Simulation summary

LDA on r2SCAN geometries run on BAs [F-43m, cubic], 1/2[1-10](111) slip, glide-type plane, not shuffle (remark: not checked against measurements) finished: unstable stacking energy, atoms relaxed only perpendicular to the fault plane = 6183 mJ/m²
PBEsol on r2SCAN geometries run on gallium antimonide (GaSb) [F-43m, cubic], 1/2[1-10](111) slip, shuffle plane, 2% in-plane biaxial compression (remark: not checked against measurements) finished: unstable SFE with both in-plane and out-of-plane relaxation = 713 mJ/m²
HSE06 on r2SCAN geometries run on aluminum antimonide (AlSb) [F-43m, cubic], 1/6[11-2](111) slip, glide set, ε_∥ = +2% (biaxial, in the slip plane, tension positive) (remark: not checked against measurements) finished: unstable stacking energy, atoms relaxed only perpendicular to the fault plane = 1059 mJ/m², γ-surface energy at the full slip vector, atoms relaxed only perpendicular to the slip plane = 36.4 mJ/m²
DFT (r2SCAN) run on Ru [Fm-3m], slip by 1/6[11-2] on (111), under 2% compressive biaxial strain in the plane (remark: not checked against measurements) finished: unstable stacking energy, atoms relaxed only perpendicular to the fault plane = 608 mJ/m², fractional slip displacement at the energy maximum, relaxed only along the plane normal = 0.48, τ_max (relaxed only along the normal) = 13.02 GPa, γ-surface energy at the full slip vector, atoms relaxed only perpendicular to the slip plane = -454 mJ/m²
DFT (r2SCAN) run on Cu3Au intermetallic [Pm-3m, cubic], 1/2[1-10](111) slip, interlayer gap 2.22 Å at the cut, pre-stretched by 3% along the slip-plane normal, stress held constant and its work counted (remark: not checked against measurements) finished: unstable SFE with both in-plane and out-of-plane relaxation = 230 mJ/m², u_max/u_slip on the γ-line, relaxed both normal to the plane and sideways = 0.72
LDA on r2SCAN geometries run on cobalt silicide (CoSi2) [Fm-3m, cubic], 1/2[1-10](111) slip, glide between the more closely spaced pair of atomic layers, 0.77 Å apart (remark: not checked against measurements) finished: unstable SFE with both in-plane and out-of-plane relaxation = 2534 mJ/m²
RPBE on r2SCAN geometries run on FeAl [Pm-3m], slip by [001] on (110) (remark: not checked against measurements) finished: unstable stacking energy, atoms relaxed only perpendicular to the fault plane = 1369 mJ/m²
LDA on r2SCAN geometries run on CoAl intermetallic [Pm-3m, cubic], shear displacement by [001] across the (110) plane, in-plane biaxial strain of +2% (positive = tensile) (remark: not checked against measurements) finished: unstable stacking energy, atoms relaxed only perpendicular to the fault plane = 2005 mJ/m²
DFT (r2SCAN) run on indium phosphide (InP) [F-43m, cubic], 1/2[1-10](111) slip, shuffle set, n = 2×10²⁰ cm⁻³ (remark: not checked against measurements) finished: unstable stacking energy, atoms relaxed only perpendicular to the fault plane = 978 mJ/m², fractional slip displacement at the energy maximum, relaxed only along the plane normal = 0.5, τ_max (relaxed only along the normal) = 7.80 GPa
HSE06 on r2SCAN geometries run on gallium arsenide (GaAs) [F-43m, cubic], 1/6[11-2](111) slip, glide set, free-hole concentration of 2×10²⁰ cm⁻³ (remark: not checked against measurements) finished: unstable stacking energy, atoms relaxed only perpendicular to the fault plane = 1259 mJ/m², γ-surface energy at the full slip vector, atoms relaxed only perpendicular to the slip plane = 43.6 mJ/m²
DFT (r2SCAN) run on nickel silicide (NiSi) [Pnma, orthorhombic], shear displacement by [010] across the (101) plane, slip between adjacent atomic layers 1.36 Å apart, cell setting with b < a < c (remark: not checked against measurements) finished: unstable stacking energy, atoms relaxed only perpendicular to the fault plane = 1574 mJ/m², fractional slip displacement at the energy maximum, relaxed only along the plane normal = 0.5, τ_max (relaxed only along the normal) = 14.94 GPa
PBEsol on r2SCAN geometries run on AuSn [P63/mmc], slip by [0001] on (11-20), between atomic planes 2.18 Å apart (remark: not checked against measurements) finished: unstable SFE with both in-plane and out-of-plane relaxation = 486 mJ/m²
PBEsol on r2SCAN geometries run on RuTi [Pm-3m], slip by [001] on (110) (remark: not checked against measurements) finished: unstable stacking energy, atoms relaxed only perpendicular to the fault plane = 2182 mJ/m²
LDA on r2SCAN geometries run on titanium silicide (TiSi) [Pnma, orthorhombic], shear displacement by [100] across the (010) plane, slip between neighbouring atomic layers 1.82 Å apart, cell setting with b < c < a (remark: not checked against measurements) finished: unstable stacking energy, atoms relaxed only perpendicular to the fault plane = 2463 mJ/m²
PBEsol on r2SCAN geometries run on Au [Fm-3m, cubic], 1/6[11-2](111) slip, 3% compressive strain normal to the plane, including the work done against the constant normal stress (remark: not checked against measurements) finished: unstable stacking energy, atoms relaxed only perpendicular to the fault plane = 151 mJ/m², γ-surface energy at the full slip vector, atoms relaxed only perpendicular to the slip plane = 60.4 mJ/m²
PBEsol on r2SCAN geometries run on BN [F-43m], slip by 1/2[1-10] on (111), in the shuffle set, under 2% tensile biaxial strain in the plane (remark: not checked against measurements) finished: unstable SFE with both in-plane and out-of-plane relaxation = 6627 mJ/m²
PBEsol on r2SCAN geometries run on ZnSe [F-43m], slip by 1/2[1-10] on (111), in the shuffle set, with 2×10²⁰ free holes per cm³ (remark: not checked against measurements) finished: unstable SFE with both in-plane and out-of-plane relaxation = 706 mJ/m²
LDA on r2SCAN geometries run on indium antimonide (InSb) [F-43m, cubic], 1/2[1-10](111) slip, glide-type plane, not shuffle (remark: not checked against measurements) finished: unstable stacking energy, atoms relaxed only perpendicular to the fault plane = 2256 mJ/m²
LDA on r2SCAN geometries run on Ta [Im-3m, cubic], 1/2[1-11](110) slip, 3% compressive strain normal to the plane, including the work done against the constant normal stress (remark: not checked against measurements) finished: unstable stacking energy, atoms relaxed only perpendicular to the fault plane = 895 mJ/m²
LDA on r2SCAN geometries run on beryllium oxide (BeO) [P6_3mc, hexagonal], 1/3[-12-10](10-10) slip, slip between atomic layers 1.54 Å apart, 2% in-plane biaxial tension (remark: not checked against measurements) finished: unstable SFE with both in-plane and out-of-plane relaxation = 2620 mJ/m²
DFT (r2SCAN) run on Ni3Ga intermetallic [Pm-3m, cubic], 1/2[110](001) slip, interplanar spacing 1.77 Å at the slip plane (remark: not checked against measurements) finished: unstable stacking energy, atoms relaxed only perpendicular to the fault plane = 1118 mJ/m², fractional slip displacement at the energy maximum, relaxed only along the plane normal = 0.5, τ_max (relaxed only along the normal) = 14.52 GPa, γ-surface energy at the full slip vector, atoms relaxed only perpendicular to the slip plane = -15.6 mJ/m²
LDA on r2SCAN geometries run on titanium germanide (TiGe2) [Fddd, orthorhombic], 1/2[1-10](001) slip, slip between adjacent atomic layers 2.19 Å apart, cell setting with b < a < c (remark: not checked against measurements) finished: unstable SFE with both in-plane and out-of-plane relaxation = 1206 mJ/m²
RPBE on r2SCAN geometries run on copper germanide (Cu3Ge) [Pmmn, orthorhombic], shear displacement by [100] across the (010) plane, slip between neighbouring atomic layers 2.08 Å apart, cell setting with b < c < a (remark: not checked against measurements) finished: unstable SFE with both in-plane and out-of-plane relaxation = 332 mJ/m²
RPBE on r2SCAN geometries run on nickel germanide (NiGe) [Pnma, orthorhombic], shear displacement by [001] across the (010) plane, slip between adjacent atomic layers 1.72 Å apart, cell setting with b < a < c (remark: not checked against measurements) finished: unstable stacking energy, atoms relaxed only perpendicular to the fault plane = 1394 mJ/m²
HSE06 on r2SCAN geometries run on zinc telluride (ZnTe) [F-43m, cubic], 1/2[1-10](111) slip, shuffle set, 2% biaxial tensile strain in the slip plane (remark: not checked against measurements) finished: unstable stacking energy, atoms relaxed only perpendicular to the fault plane = 768 mJ/m²
RPBE on r2SCAN geometries run on NiSi2 [Fm-3m], slip by [100] on (001), between atomic planes 1.39 Å apart, under 2% compressive biaxial strain in the plane (remark: not checked against measurements) finished: unstable stacking energy, atoms relaxed only perpendicular to the fault plane = 1492 mJ/m²
DFT (r2SCAN) run on CdS [F-43m], slip by 1/2[110] on (001), between atomic planes 1.47 Å apart (remark: not checked against measurements) finished: unstable stacking energy, atoms relaxed only perpendicular to the fault plane = 1232 mJ/m², fractional slip displacement at the energy maximum, relaxed only along the plane normal = 0.5, τ_max (relaxed only along the normal) = 10.49 GPa
DFT (r2SCAN) run on beryllium telluride (BeTe) [F-43m, cubic], 1/2[1-10](111) slip, on the shuffle plane (remark: not checked against measurements) finished: unstable stacking energy, atoms relaxed only perpendicular to the fault plane = 1183 mJ/m², fractional slip displacement at the energy maximum, relaxed only along the plane normal = 0.5, τ_max (relaxed only along the normal) = 9.89 GPa
HSE06 on r2SCAN geometries run on aluminum arsenide (AlAs) [F-43m, cubic], 1/2[1-10](111) slip, shuffle plane, 2% in-plane biaxial compression (remark: not checked against measurements) finished: unstable SFE with both in-plane and out-of-plane relaxation = 1049 mJ/m²
DFT (r2SCAN) run on niobium carbide (NbC) [Fm-3m, cubic], 1/2[110](001) slip (remark: not checked against measurements) finished: unstable stacking energy, atoms relaxed only perpendicular to the fault plane = 2325 mJ/m², fractional slip displacement at the energy maximum, relaxed only along the plane normal = 0.5, τ_max (relaxed only along the normal) = 28.63 GPa
LDA on r2SCAN geometries run on platinum germanide (PtGe) [Pnma, orthorhombic], shear displacement by [100] across the (010) plane, slip between adjacent atomic layers 1.86 Å apart, cell setting with b < a < c (remark: not checked against measurements) finished: unstable stacking energy, atoms relaxed only perpendicular to the fault plane = 1720 mJ/m²
DFT (r2SCAN) run on CdTe [F-43m], slip by 1/2[1-10] on (111), in the shuffle set, under 3% compressive strain along the plane's normal, counting the work against that constant stress (remark: not checked against measurements) finished: unstable SFE with both in-plane and out-of-plane relaxation = 351 mJ/m², u_max/u_slip on the γ-line, relaxed both normal to the plane and sideways = 0.5